## hydroxylated m-HfO$_2$($\bar{1}$11) with terminal and bridging OH coverages of 2.3 and 2.3 nm⁻², Co atom (in C2CoNO3; bonded to N and 2 C, and to O of the surface) of the adsorbed product of the step Co(CO)3(NO) → Co(CO)2(NO)* + CO, 0.76 nm⁻² coverage
r2SCAN ΔSCF on r2SCAN+rVV10 geometries results
remark: not checked against measurements; the product may have lower forms; less sure, as electrons probably drifted into a level that the hole pulls down; less sure for a transition metal in a compound
core-level Co 2p3/2 binding-energy shift (relative to Co bonded to N and 3 C in gaseous Co(CO)3(NO)): -1.98 eV
final-state (screening) part of the Co 2p3/2 shift (relative to Co bonded to N and 3 C in gaseous Co(CO)3(NO)): -1.09 eV

## H$_2$O* on NbSi$_2$(10$\bar{1}$2) (Si-terminated) with 13.7 O per nm² pre-adsorbed, supercell area of 1.53 nm²
rev-vdW-DF2 results
remark: the surface itself rearranges; the layer rearranges into a lower form than its reference; the layer has a lower arrangement that the search missed; may include a further rebuilding of the surface
net Bader charge on the adsorbate: -0.01 e
work function change on adsorption: -0.42 eV
highest harmonic wavenumber of the adsorbate: 3581 cm-1

## the gas-phase dissociation Nb(CF3)Cl4 → Nb(CF3)Cl3 + Cl
ωB97M-V//ωB97X-D3(BJ) results
remark: not checked against measurements
bond dissociation energy at 0 K: 2.96 eV

## a-Si$_3$N$_4$ (4.3 F nm⁻², 4.3 NH nm⁻²), etch step (*N)2(*NH)SiF + H2O(g) → (*N)2SiF(OH)···*NH2 (H2O adding across the Si-N back bond (to *NH)), Si bound before reaction to one F (1.59 Å) and three N (1.69, 1.80 and 1.84 Å), 1.16 nm² in-plane cell
r2SCAN+rVV10 results
remark: one patch of a glass that a learned potential made; one site of one small amorphous model; the surface is metastable, as it has a lower form
highest occupied level of the slab (before the step, relative to vacuum): -6.24 eV
lowest unoccupied level of the slab (before the step, relative to vacuum): -2.20 eV
change in the cell's outward dipole (at the transition state, from the surface before the step): 0.18 e Å
Hirshfeld charge of the reacting Si atom (at the transition state): 0.54 e

## amorphous mixed oxide of indium, gallium and zinc in the atomic proportions 2:1:2, O atom (bonded to 1 Ga and 2 Zn; to 1 In, 1 Ga and 2 Zn without the defect; 3.36 Å from the defect) at an O vacancy holding two H (charge +2; as one H on metal and a hydroxyl; the missing O was bonded to 2 In and 1 Zn; nearest metals In at 1.8 Å, Zn at 2.5 Å, Zn at 2.7 Å, In at 2.8 Å and Zn at 3.2 Å)
LAK on r2SCAN geometries results
remark: such values missed their lab check; a learned potential made the glass; the structure isn't a minimum in HSE06; includes a lasting rearrangement of the glass
quadrupole coupling C_Q of ¹⁷O: 2.96 MHz

## gaseous BH2(SiMe3), name: (trimethylsilyl)borane
binary-encounter-Bethe (BEB) theory on Hartree-Fock orbitals with an ωB97M-V threshold results
remark: this method missed its lab check
peak total electron-impact ionization cross section: 14.9 Å²

## Ge(111), with one H on each top Ge atom, recoil ejection of Ge from the surface, kick along the outward normal to the Ge atom, which has 4 Ge-Ge bonds to the surface and lies 2.34 Å below the highest atom, 1.25 nm² cell at 0 K, one trajectory after a recoil of 11.12 eV
r2SCAN molecular dynamics results
rise of the Ge (at 9.72 fs): 0.52 Å
rise of the Ge (at 20.49 fs): 1.06 Å
rise of the Ge (at 29.98 fs): 1.50 Å
rise of the Ge (at 41.74 fs): 2.04 Å
rise of the Ge (at 54.09 fs): 2.58 Å
rise of the Ge (at 65.04 fs): 3.01 Å

## second intermediate in the aqueous cleavage of the Si-O bond of Si(OH)2-O in the ring Si(OH)2O(SiH2O)3 (a cluster model of SiO2) by H3PO4 with H3O⁺, 3 further explicit waters, etchant at 1 mol/L, its parts already together, associative path; at this point: adduct
ωB97M-V/SMD//B3LYP-D4 results
Si-O Wiberg bond order (bond to the leaving group): 0.60
intrinsic atomic orbital charge on the central Si: 1.87 e
intrinsic atomic orbital charge on the leaving O: -1.03 e